Computed values

SCAN run on A15 Nb₃Ga [Pm3̄n, cubic] finished: DOS within ~0.4 eV of EF = 1.125 states/eV per atom
DFT (LDA) run on TiGeSi [C2/c], (001) surface, 8.7 Å film finished: work function Φ = 3.96 eV
DFT-PBEsol run on FeSi-type RuSi, (001)-oriented surface, t_film = 11.7 Å finished: average nearest-neighbor distance = 2.394 angstrom, distance between the top and bottom atomic planes of the slab = 10.08 angstrom, shortest interatomic contact = 2.376 angstrom
DFT-PBEsol run on wurtzite CdSe, neutral selenium vacancy, 36 atoms/cell finished: average nearest-neighbor outward relaxation at the defect site = -0.310 angstrom, largest displacement of a host atom = 0.748 angstrom
DFT-PBEsol run on defect chalcopyrite ZnIn₂Te₄ finished: lattice constant a = 6.102 angstrom, lattice parameter c = 12.31 angstrom; vs expt.: a = 6.122, c = 12.24 Å (defect chalcopyrite, 298 K)
DFT-PBEsol run on tetragonal SrScSi₄ [I4̄m2, tetragonal], (100)-oriented surface, t_film = 6.3 Å (remark: doubtful) finished: DOS within ~0.2 eV of EF = 0.461 states/eV per atom
DFT (LDA) run on orthorhombic Ag₃Sb [Pmm2, orthorhombic], zinc atom occupying a silver lattice site (site 3 of 3), on 1 of 24 sublattice sites finished: substitution energy E_sub = 0.08 eV
DFT-r2SCAN run on beta-Sn₃N₄, (0001)-oriented surface, t_film = 5.2 Å finished: γ_surf = 1.85 J m⁻²
PW91 run on famatinite-type Cu₃AsSe₄, magnesium atom occupying a copper lattice site (site 1 of 2), on 1 of 12 sublattice sites (remark: doubtful: it includes the strain energy of another functional's geometry) finished: substitution energy E_sub = -2.03 eV
DFT-PBEsol run on trigonal VNbCN [P3m1, trigonal], (112̄0)-oriented surface, t_film = 5.8 Å finished: DOS within ~0.2 eV of EF = 0.780 states/eV per atom
r2SCAN+rVV10 run on orthorhombic MgSiP₂ [Pna2₁, orthorhombic], (010)-oriented surface, t_film = 4.0 Å finished: calculated band gap = 1.89 eV; vs expt.: bulk MgSiP2 (chalcopyrite, I-42d): band gap 2.03 eV (298 K, pseudodirect, E perpendicular to c, photoconductivity)
r2SCAN+D3(BJ) run on monoclinic NbMo₃S₄Se₄ [Pm, monoclinic], neutral antisite niobium on the molybdenum sublattice (next to 3 S and 3 Se), 24 atoms/cell finished: DOS within ~0.4 eV of EF = 0.327 states/eV per atom
GFN1-xTB (tight binding) run on monoclinic Si₉C₈As [Cm, monoclinic], dopants on nearby sites finished: pairwise interaction energy ΔE_int (positive = repulsive) = -1.791 eV
DFT-PBEsol run on tetragonal BiCuSeO [P4/nmm, tetragonal], (100)-oriented surface, t_film = 7.9 Å finished: ionisation energy = 4.14 eV
PET-OMAD-S (machine-learned potential) run on cubic PbBi [Fm3̄m, cubic], (001)-oriented surface, t_film = 16.0 Å finished: γ_surf = 0.28 J m⁻²
DFT-PBE run on NaCl-type SnSb, (001)-oriented surface, t_film = 6.2 Å finished: γ_surf = 0.14 J m⁻²